Calculated properties

crystal & symmetry & case & method & remark & E_ads(H2O) on a metal or metalloid ion [eV] \\
\hline
triclinic ScSb5O14(111) slab & P-1, #2 & on: cation & DFT-r2SCAN & with the H2O split & -3.22 \\